Simulation summary

## stannite Cu2CdGeSe4, Rh_Ge defect, 1 in 4
PBEsol results
calculated gap between filled and empty levels: 0.000 eV

## cinnabar (HgS) (space group P3221), Si substituting for Hg, 1 in 12
HISS results
calculated gap between filled and empty levels: 0.959 eV

## rubidium aluminum sulfide (RbAlS2) (space group C2, No. 5), Zn_Al defect (site 1 of 2), 25% Zn
revPBE0 results
calculated gap between filled and empty levels: 0.000 eV
net spin moment of the cell: 1 μB
largest spin moment on one atom: 0.136 μB

## In2Ga5PAs6 (space group R3m, No. 160), V_In^{×} defect (site 2 of 2), 42-atom cell
r²SCANh results
calculated gap between filled and empty levels: 0.000 eV
largest spin moment on one atom: 0.396 μB

## tin silicide (SnSi4) (space group Imm2, No. 44), In_Sn defect, 1 in 10
r²SCAN results
calculated gap between filled and empty levels: 0.000 eV

## Ba-Ca-Zn-Bi compound BaCaZnBi2 (space group Cmc2_1, No. 36), Ge_Bi defect (8-fold site), 1 in 12
r²SCAN+SOC results
calculated gap between filled and empty levels: 0.000 eV

## In7As5Sb2 (space group Cm)
HSE06 results
calculated gap between filled and empty levels: 0.084 eV

## Pb8S3Se4Te (space group P4/mmm, No. 123)
PBEsol results
calculated gap between filled and empty levels: 0.000 eV

## rhombohedral Al4C3 (space group R-3m, No. 166), Re_Al defect (4-fold site), 1 in 28
HSE06 results
calculated gap between filled and empty levels: 1.169 eV

## Cu2SnCl6 (space group R3), O substituting for Cl (site 2 of 2), 1 in 24
r²SCAN+rVV10 results
calculated gap between filled and empty levels: 0.134 eV

## Ge3N4 (space group P31c), Mn substituting for Ge (site 2 of 2), 1 in 12
LDA results
calculated gap between filled and empty levels: 0.081 eV

## magnesium nickel bromide (Mg2NiBr6) (space group C2/m, No. 12), Cl_Br defect (next to 2 Mg and 1 Ni), 1 in 18
HSE06 results
calculated gap between filled and empty levels: 3.523 eV
net spin moment of the cell: 6 μB
largest spin moment on one atom: 1.621 μB

## CsCdN3O6 (space group R3, No. 146), N_i^{×} defect, 33-atom cell
DD-r²SCANH results
calculated gap between filled and empty levels: 4.192 eV
net spin moment of the cell: 1 μB
largest spin moment on one atom: 0.262 μB

## barium manganese sulfide (Ba2MnS3) (space group Pnma, No. 62), V_Ba^{×} defect (10-fold site), 48-atom cell
B3LYP results
remark: not the ground state; doubtful: the k-mesh, or the interpolation on it, may be too coarse
calculated gap between filled and empty levels: 0.245 eV

## CdHg4Zn3S8 (space group P3m1), Al substituting for Zn (site 3 of 3), 1 in 9
LDA results
calculated gap between filled and empty levels: 0.000 eV

## SnSi8C (space group P1, No. 1), Sn_i^{×} defect, 30-atom cell
HSE06 results
calculated gap between filled and empty levels: 0.035 eV

## SnGe3 (space group C2/m)
HSE06 results
calculated gap between filled and empty levels: 0.172 eV

## Ba-Mn-Ga compound BaMnGa3 (space group P4/mmm, No. 123), Al_Ga defect, 1 in 18
HSE06 results
calculated gap between filled and empty levels: 0.000 eV

## lithium gallium manganese oxide (LiGaMn2O6) (space group R3, No. 146), V_O^{×} defect (site 1 of 2), 40-atom cell
PBEsol results
calculated gap between filled and empty levels: 0.020 eV

## Sc-Pd compound Sc2Pd (space group Fd-3m, No. 227)
AM05 results
calculated gap between filled and empty levels: 0.000 eV

## Sn4GeSe10 (space group P-3m1, No. 164), In_Sn defect (site 2 of 2), 1 in 12
r²SCAN results
calculated gap between filled and empty levels: 0.000 eV

## indium gallium arsenide (In3Ga2As5) (space group C2, No. 5)
PBEsol results
calculated gap between filled and empty levels: 0.020 eV

## WMoS3Se (space group P-3m1), P substituting for Se, 1 in 6
HSE06+D3(BJ) results
calculated gap between filled and empty levels: 0.000 eV

## alpha-CuInSe2, Rh_In defect, 1 in 8
HSE06 results
calculated gap between filled and empty levels: 0.000 eV